tetragonal SnNa₂BrI₃ (space group I4mm, #107), under 1.5 GPa pressure by HSE06 -> change in cell volume -9.442 %
tetragonal In₃MgBa (space group I-4m2, #119), under 1 GPa pressure by r2SCAN -> change in cell volume -2.309 %
tetragonal Cu₉Mn₂Sb (space group P4/mmm, #123), under 4.5 GPa pressure by PBEsol -> change in cell volume -3.018 %
monoclinic C₄H₁₀Cl₂N₆O₄Zn (space group P2₁/c, #14), under 4 GPa pressure by r2SCAN (remark: doubtful: two programs disagree under PBEsol) -> change in cell volume -13.29 %
RuIrCo (space group P3m1), at 4 GPa by PBEsol -> change in cell volume -1.255 %
trigonal Al₂CuCo₃ (space group P3m1, #156), under 4.5 GPa pressure by PBEsol -> change in cell volume -2.604 %
tetragonal Ni₃Pt₃GeSi₂ (space group I-4m2, #119), under 4 GPa pressure by r2SCAN -> change in cell volume -1.945 %
rhombohedral Ru₃TiBa₄O₁₂ (space group R-3m, #166), under 7.5 GPa pressure by r2SCAN -> change in cell volume -4.734 %